- monoclinic S₈Sn₂Zr₃ in No. 12: r²SCAN+rVV10 mean Bader basin volume (Zr) 12.5 Å³, mean Bader basin volume (Sn) 23.4 Å³, mean Bader basin volume (S) 29.1 Å³
- rhombohedral Br₆Cs₂MnNi in No. 166: r²SCAN+U+rVV10 volume 30.1 Å³/atom
- orthorhombic Ba₂Bi₅Pd₃ in No. 72: r²SCAN+rVV10 states at the Fermi level 0.42 per eV per atom
- monoclinic AlGa₂Zr₂ in No. 12: r2SCAN states at the Fermi level 0.41 per eV per atom
- trigonal AcCdIO₆ in No. 149: r²SCAN shifted to the HSE06 gap onset of direct absorption at 1 per μm 4.72 eV, theoretical onset above band gap 0.85 eV, onset of direct absorption at 10 per μm 5.39 eV, direct absorption at 589 nm 0.00 per μm, efficiency of an ideal solar cell 0.5 μm thick by direct absorption 0.0 %
- orthorhombic Cl₂S₇Te in No. 62: r²SCAN+rVV10 energy of formation -0.21 eV/atom
- Ag2ScGaS4 in I-4: r2SCAN hole mass (in the ab plane) 3.3 m_e, hole mass (along c) 3.2 m_e
- monoclinic PPtS₂Y₄ in No. 10: r2SCAN permittivity at 633 nm (ε1) 3.7, permittivity at 633 nm (ε2) 3.6
- orthorhombic Ag₂Au₃Pd₃ in No. 71: r2SCAN mean Bader basin volume (Pd) 15.6 Å³, mean Bader basin volume (Ag) 15.4 Å³, mean Bader basin volume (Au) 17.8 Å³
- thiourea phase I (thiocarbamide): r²SCAN+rVV10 electron density of states mass 2.9 m_e, effective density of conduction states at 300 K 1.2e+20 per cm³, distance to the next conduction band 0.23 eV, hole mass 1.7 m_e, hole density of states mass 2.9 m_e, effective density of valence states at 300 K 1.2e+20 per cm³
- monoclinic AcH₂NO₅ in No. 4: r²SCAN+rVV10 mean electron mass 7.20 m_e
- orthorhombic CaPd₄ in No. 74: r2SCAN plasma frequency 4.00 eV, rms Fermi velocity 3.60 ×10⁵ m/s, resistivity times mean free path 13.3 ×10⁻¹⁶ Ω m², lowest plasma frequency 3.34 eV, highest plasma frequency 4.95 eV, resistivity times mean free path along best axis 9.26 ×10⁻¹⁶ Ω m²
- orthorhombic Cs₂Hg₃Se₄ in No. 72: HSE06 theoretical least direct gap 2.26 eV, theoretical band gap with spin-orbit coupling 2.19 eV, theoretical least direct gap with spin-orbit coupling 2.19 eV; vs measured: band gap 2.6 eV
- Mg4Pt3Zn in I4/mmm: r2SCAN interband ε2 (0.5 eV) 98, interband ε2 (0.75 eV) 88, interband ε2 (1 eV) 42, interband ε2 (1.25 eV) 24, interband ε2 (1.5 eV) 18, interband ε2 (2 eV) 12
- hexagonal Ag₂MgSr in No. 194: r2SCAN states at the Fermi level per eV per atom of its element (Sr 4d) 0.62, states at the Fermi level per eV per atom of its element (Ag 4d) 0.027
- tetragonal Al₄Au₈Sr in No. 139: r2SCAN field gradient Vzz (Sr) 3.97 ×10²¹ V/m², field gradient's asymmetry (Sr) 0.00, quadrupole coupling size (Sr) 29.2 MHz, highest NQR line (Sr) 4.87 MHz, field gradient Vzz (Al) 0.88 ×10²¹ V/m², field gradient's asymmetry (Al) 0.91
- monoclinic C₃H₈CuN₂O₄ in No. 14: r²SCAN+rVV10 electrons per atom (filled shells, C 2p) 2.8, band centre from the valence band top (filled shells, C 2p) -5.49 eV, electrons per atom (filled shells, O 2p) 4.6, band centre from the valence band top (filled shells, O 2p) -4.35 eV
- Y8IrIn2 in C2/m: r2SCAN nearest neighbours (Y–Ir) 2.83 Å, nearest neighbours (Y–In) 3.13 Å
- K2Ce2US6 in C2/m: r²SCAN+rVV10 sizes of spin moments (with spin-orbit coupling, Ce) 0.97 μB, sizes of spin moments (with spin-orbit coupling, U) 1.78 μB
- orthorhombic Cr₂Ni₆Rh in No. 69: r2SCAN mean Bader basin volume (Cr) 10.0 Å³, mean Bader basin volume (Ni) 11.3 Å³, mean Bader basin volume (Rh) 15.1 Å³
- rhombohedral Cl₂GeY₂ in No. 166: r²SCAN+rVV10 energy of formation -1.96 eV/atom
- monoclinic IrSn₂Sr₂ in No. 12: r2SCAN interband ε2 (3 eV) 7.7, interband ε2 (5 eV) 5.4
- tetragonal B₂Fe₂Lu in No. 139: r2SCAN unscreened plasma energy of free electrons 4.34 eV, least unscreened plasma energy over polarisations 4.18 eV, lowest plasmon 19.41 eV, sunlight absorbed by an opaque piece 43 %, daylight through a 10 nm film 20 %, width of hyperbolic range 0.00 eV
- K2CuSnCl5 in Cmc21: r²SCAN+rVV10 electrons per atom (filled shells, Sn 5p) 1.4, electrons per atom (filled shells, Cl 3p) 5.6, band centre from the valence band top (filled shells, Cl 3p) -3.88 eV